compound	space group	system	functional	remark	result
InGaZnO4	P2/m	Sn on Ga's site next to Zn on Ga's site, Ga and Zn ordered in rows, charge +1, spin 1/2, about C1 symmetry, nucleus: Zn with 4 O at 1.93 to 1.97 Å, 2.54 Å from the atom with the most spin	r²SCAN on HSE06 geometries	-	zinc-67 nuclear quadrupole coupling constant (NQCC) -5.53 MHz; Voronoi atomic spin population ρ 0.025 electrons
initially bare TiN(100), then modified (added O: 8.4 per nm²)	-	recoil ejection of TiO from the surface, kick along the outward normal to the group TiO as a whole with ligands that it shared with its neighbours, which has 1 Ti-N, 3 Ti-O and 1 O-Ti bonds to the surface and whose Ti lies 0.25 Å below the highest atom, 0.71 nm² cell at 0 K, one trajectory after a recoil of 16.47 eV	r²SCAN molecular dynamics	-	atomic-sphere magnetic moment of the TiO group at t = 7.77 fs 0.00 Bohr magnetons; atomic-sphere magnetic moment of the TiO group at t = 16.13 fs 0.39 Bohr magnetons; atomic-sphere magnetic moment of the TiO group at t = 25.46 fs 0.60 Bohr magnetons; atomic-sphere magnetic moment of the TiO group at t = 34.53 fs 0.79 Bohr magnetons; atomic-sphere magnetic moment of the TiO group at t = 47.79 fs 0.95 Bohr magnetons; atomic-sphere magnetic moment of the TiO group at t = 62.43 fs 0.92 Bohr magnetons
Si0.5Ge0.5(100)-(2×1):H (one H per dimer atom)	-	etch step (*Ge)(*Si)(*SiH)Ge(OH) + H2O(g) → (*Ge)(*Si)Ge(OH)2 + *SiH2 (H2O breaking the Ge-Si dimer bond), initial d(Ge–O) = 1.81 Å, d(Ge–Si) = 2.40 and 2.48 Å, d(Ge–Ge) = 2.45 Å at the reacting Ge, cleaved bond 2.48 Å, cell area 1.22 nm²	r²SCAN+rVV10	one random arrangement of the alloy; so low a frequency is only rough	lower bound on the magnitude of the TS imaginary frequency 144 cm^-1
amorphous In-Ga-Zn oxide (In:Ga:Zn = 3:1:1)	-	In atom (neighbours O at 2.10, 2.11, 2.12, 2.17 and 2.27 Å; nearest metal Ga at 2.85 Å; 2.8 Å from the defect) at interstitial H (charge +1; as a hydroxyl; nearest metals Zn at 2.4 Å, In at 2.6 Å, In at 2.7 Å, In at 2.8 Å and In at 3.4 Å)	r2SCAN meta-GGA	not checked against measurements; a learned potential made the glass; without the cell's charged background, about 0.2 eV higher per unit of positive charge; with the core hole its sign may differ	initial-state In 1s core-level binding energy shift relative to the In average in the defect-free film 0.28 eV; defect-induced initial-state shift in the In 1s binding energy of the same atom 0.47 eV
amorphous In-Zn oxide (In:Zn = 1:2)	-	Zn atom (bonded to 5 O; to 4 O without the defect; 2.56 Å from the defect) at an O vacancy holding one H (charge +1; as H on metal; the missing O was bonded to 2 In and 2 Zn; nearest metals Zn at 1.9 Å, In at 2.3 Å, Zn at 2.6 Å, In at 2.7 Å and Zn at 3.1 Å)	LAK on r²SCAN geometries	such values missed their lab check; a learned potential made the glass	⁶⁷Zn quadrupolar coupling constant C_Q -24.9 MHz
antipolar Pbca phase of HfO2 with Gd substituted on 6.25% of the cation sites and 1.56% of the O sites vacant for charge compensation	-	lattice-matched to the polar phase's (111) plane under -1% biaxial strain, own minimum-energy orientation, cation disorder from a single Hf30Gd2O63 SQS	r²SCAN+rVV10	-	ECN of Gd 6.9; average bond distance of Gd to its bonded neighbors 2.306 angstrom; ECN of Hf 6.7; average bond distance of Hf to its bonded neighbors 2.122 angstrom; ECN of O 3.4; average bond distance of O to its bonded neighbors 2.127 angstrom
subsurface oxygen occupying an interstitial position in Pt(111)	-	adsorbate density 10.6 O nm⁻² (5/cell), lowest-energy subsurface position of the weakest-bound atom for depths down to 2.15 Å, remaining adsorbates on the surface	rev-vdW-DF2	the layer reconstructs the surface, and other reconstructions may be lower	vertical offset of O above the highest atoms of the clean substrate -0.46 angstrom; shortest d(O–Pt) 1.99 angstrom; distance between O and its nearest O neighbour in the adsorbed layer 2.57 angstrom; O Bader charge -0.70 e
atomic N adsorbed on fluorinated wurtzite ZnO(0001), with 5.6 bridging F per nm²	-	coverage of 0.92 × 10¹⁴ cm⁻²	rev-vdW-DF2//r²SCAN+rVV10	not checked against measurements; the slab has an unscreened polarization field; a bond of the surface opens	adsorption energy (negative if bound) -2.00 eV; ΔE_ads relative to ½ N2(g) 3.16 eV